r2SCAN molecular dynamics run on freestanding monolayer h-BN, recoil ejection of N from the surface, kick along the outward normal to the N atom, which has 3 N-B bonds to the surface and is outermost, 4.06 nm² cell at 0 K, one trajectory after a recoil of 20.66 eV finished: outward z-displacement of N at time 40.11 fs = 3.54 Å, outward z-displacement of N at time 51.81 fs = 4.07 Å